HSE06 on r2SCAN+rVV10 geometries gives vacancy-compensated, anion-doped Pca2₁ ZrO2 with C on 1.56% of anion sites and 1.56% of O sites empty (zero stress, Zr32CO62 supercell, homogeneous polarization switching via the tetragonal phase) a theoretical band gap (at the transition state) of 3.92 eV.
HSE06 on r2SCAN+rVV10 geometries gives polar orthorhombic (Pca21) HfO2 with N on 1.56% of the anion sites and H on 1.56% of the anion sites (stress-free, Hf32O62NH cell) (remark: not checked against measurements) a theoretical band gap (counting any defect levels) of 5.44 eV.
GGA-PBEsol gives AlN in the flat-layer P6_3/mmc-type hexagonal structure (planarity imposed), with Ga on 12.5% and Gd on 12.5% of cation sites (σ = 0, single SQS configuration, Al36Ga6Gd6N48) (remark: the same calculation in HSE06 missed its lab check; 4f levels left out) a theoretical band gap (counting any defect levels) of 2.22 eV.
DFT-LDA predicts that Ge,Sn-codoped polar orthorhombic ZrO2 (Pca2₁) with 3.12% Ge and 3.12% Sn on the cation sites (σ = 0, single SQS configuration, Zr30GeSnO64) (remark: not checked against measurements) has a theoretical band gap (counting any defect levels) of 3.59 eV.